Crystal	Symmetry	System	Functional	Remark	Result
Ga substituting for Al near the a-Al2O3/a-InGa3Zn2O8 interface	-	2.0 Å into the amorphous Al2O3 from interface 2, at a site bonded to 4 O	DFT-HSE06	one site in one model; the glass itself may hold the carrier; this method missed its lab check	defect level (+1/0) above EV of a-InGa3Zn2O8 0.95 eV; (+1/0) charge transition level below the CBM of amorphous InGa3Zn2O8 1.91 eV; defect level (+1/0) above EV of a-Al2O3 0.61 eV; (+1/0) charge transition level below the CBM of amorphous Al2O3 4.83 eV
initially bare 4H-SiC(11-20), after adsorbing 11.2 Cl per nm²	-	removal of one surface atom as CCl4(g), 1.07 nm² cell	r2SCAN+rVV10	not checked against measurements; a rebuilt layer, which a real surface needn't reach; an upper bound	removal energy at the easiest site found, with any ligands taken from the surface 8.50 eV
α-Al2O3	R-3c	Zr on Al's site next to Zr on Al's site, charge +1, spin 1/2, about D3 symmetry, nucleus: O with 3 Al at 1.85 to 2.00 Å and 1 Zr at 2.02 Å, 2.02 Å from the atom with the most spin, mean of 6 alike	DD-PBE0 on HSE06 geometries	-	¹⁷O isotropic hyperfine coupling constant -2.13 MHz; anisotropic ¹⁷O hyperfine coupling constant b (A∥ = a + 2b) -2.02 MHz; integrated spin magnetization in the atom's Voronoi volume 0.017 electrons
hydroxylated (101) face of α-cristobalite SiO2 with 4.9 OH nm⁻² present as single silanols	-	band of the O-H stretch of weakly hydrogen-bonded OH bonded to Si (one mode per cell) at the reacting site after the step O-SiMe3* + SiH2Cl2 → O-SiH2Cl* + SiMe3Cl (earlier: SiMe3(NMe2) binds at O-H and loses NMe2 as HNMe2), 1.6 nm² cell	r2SCAN+rVV10	the product may have lower forms	average bond length for the stretching mode 0.965 Å; longitudinal interatomic force constant (Cartesian IFC) of the bond 47.9 eV/Å²; hydrogen-bonded H···Cl separation 2.54 Å
Cd-substituted ZnS in the zinc blende structure, with a Cd cation site fraction of 16.7%	-	stress-free, one quasi-random Zn40Cd8S48 cell	r2SCAN+rVV10	not checked against measurements	cell length a 5.447 Å
gaseous NbPhF4⁺	-	doublet, cation of: tetrafluoro(phenyl)niobium	ωB97X-D3(BJ)	-	per-atom F Hirshfeld spin population 0.00
non-crystalline Ga-Zn oxide of metal composition Ga:Zn = 5:1	-	Ga atom (bonded to 5 O at 1.83 to 1.98 Å), defect-free, quenched sample 4	LAK on r2SCAN geometries	such values missed their lab check; a learned potential made the glass	⁷¹Ga quadrupole coupling constant (C_Q) -6.7 MHz
Mo	Im-3m	Al_Mo–P_Mo defect pair, 108-site supercell	PBEsol on rescaled r2SCAN geometries	the same calculation in r2SCAN missed its lab check on indium's pairs in Cu and Ag; may not be converged with the k-mesh	binding energy (most stable structure identified, positive for attraction and negative for repulsion) 0.031 eV
Nb3Al	Pm-3n	free-standing 0.92 nm diameter [110] nanowire, 28 atoms per repeat, as Al7Nb21, 300 K, current along the wire	RPBE on rescaled r2SCAN geometries	not checked against measurements; functionals differ widely on its moments	ballistic-limit conductance (chemical potential shift Δμ = -0.2 eV) 1.65 G₀; ballistic-limit conductance (chemical potential shift Δμ = -0.1 eV) 1.39 G₀; ballistic-limit conductance (chemical potential shift Δμ = +0.1 eV) 0.976 G₀; ballistic-limit conductance (chemical potential shift Δμ = +0.2 eV) 1.27 G₀
Si dangling bond (backed by one Ge, one O and one Si) with added O near the interface of HfO2/SiO2 on Si0.5Ge0.5(001) strained to Si	-	0.6 Å into the Si0.5Ge0.5 from interface 1, the upper (001) face of Si0.5Ge0.5 against SiO2	DFT-HSE06	one site in one model; the site was built around H, so may be tight; a lower structure may be missing; the passivant also bonds to other atoms; not checked against measurements	E_bind of O (isolated-atom reference, positive = stable against loss of the atom), same charge -1 with and without the atom 8.14 eV; O BE w.r.t. isolated atom (Fermi level at Si0.5Ge0.5 VB maximum, positive = bound) 7.32 eV; E_bind(O) (isolated-atom reference, exothermic positive, EF at midgap of Si0.5Ge0.5) 7.68 eV; binding energy relative to an isolated O atom with the Fermi level at the conduction band minimum of Si0.5Ge0.5 (positive = bound) 8.05 eV
hexagonal AlN (P63mc) with Se substituting for 2.78% of the N atoms (1.3×10²¹ cm⁻³)	-	periodic array of neutral dopants, at the undoped r2SCAN lattice, site symmetry m, no spin-orbit coupling	TASK on r2SCAN geometries	not checked against measurements	calculated undoped host band gap 5.876 eV
interstitial H in the near-interface region of the HfO2/In-terminated InAs(001) system	-	1.3 Å into the InAs from interface 1, the upper cation-terminated (001) face of InAs against HfO2, bonded to 1 O at charge +1, bonded to 1 O at charge -1	DFT-HSE06	one site in one model; this method missed its lab check	a_iso (115In, atom with the most spin, q = 0) 5526.1 MHz
adsorbed CH2 on the silicon-terminated (111) surface of NiSi2 already bearing 3.5 CH3 per square nanometer	-	1.15 nm² cell	optB88-vdW//rev-vdW-DF2	the same calculation in rev-vdW-DF2 missed its lab check on clean surfaces	reaction energy of formation from gaseous CH4 and gaseous H2 1.05 eV; coverage-induced change in adsorption energy from the clean surface (positive if weaker) -0.01 eV
MgZnSe2	P-4m2	Ru substituting for Mg (Ru_Mg), an ordered alloy	r2SCAN+rVV10 with HSE06 band edges	such peaks were too low in GaN	vertical emission energy for radiative electron capture by the +2 state 1.85 eV
diffusion of C along the Σ3 (111) symmetric tilt grain boundary with a [1-10] tilt axis in bcc Ta	-	-	RPBE	the same calculation in r2SCAN missed its lab check	activation enthalpy of diffusion in the [1-10] direction, including any defect formation enthalpy 2.19 eV; activation enthalpy of diffusion in the [11-2] direction, including any defect formation enthalpy 2.19 eV; change in diffusion activation energy from bulk to boundary (direction of lowest activation energy) 0.68 eV; activation energy in the easiest direction minus the bulk value, plus the segregation energy -0.08 eV
otherwise clean Si0.5Ge0.5(001)-(2×1) strained to the Si lattice constant (−2.0%)	-	reaction GaCH3* → Ga* + CH3* (decomposition of an adsorbed fragment; the group's CH3 moves to a surface Ge atom that is two bonds from its site) bridging the two atoms of one dimer (Si and Si), 2.36 nm² cell	rev-vdW-DF2//r2SCAN+rVV10	r2SCAN+rVV10 missed its lab check on barriers; one random arrangement of the alloy; the surface rearranged as it relaxed	ΔE‡ (from the start of the path) 0.88 eV; backward reaction barrier 1.47 eV